DFT results

reaction SiH2I2* → SiH2I* + I* on Si-terminated C54-TiSi2(111) precovered with 3.9 (Cp) per nm², A = 1.82 nm²
functional: rev-vdW-DF2
remark: this method missed its lab check on clean surfaces' barriers; the surface itself rearranges; the layer has a lower arrangement that the search missed; the barrier may be far too high, as the top wasn't joined to the reactant; no saddle, as the path falls straight to the products
peak energy of the proposed pathway relative to the adsorbed products at infinite separation: 0.69 eV